Simulation summary

Crystal	Space group	Case	Method	Result
ScBi3Sb2Te9	P3m1	+0.5% uniaxial strain along [11-20]	r2SCAN+D3(BJ)	E_strained − E_unstrained 0.137 meV per atom; axial stress under uniaxial loading (tensile positive) 0.275 GPa
Pb2CdZnSe4	Pm	-	B1WC	calculated E_gap 1.99 eV